We ran one-shot HSE06 on r2SCAN+rVV10 orbitals and geometries on a free-standing (001) film of 6 cation layers cut from antipolar orthorhombic (Pbca) Hf0.5Zr0.5O2 (indexed on a 10.0 × 5.2 × 5.1 Å cell, Hf and Zr in alternate planes, in-plane lattice relaxed, with areas as cut, bare) (remark: this method missed its lab check; the k-mesh can miss a band edge) and found that its IP (bulk VBM, average of both sides) is 8.06 eV.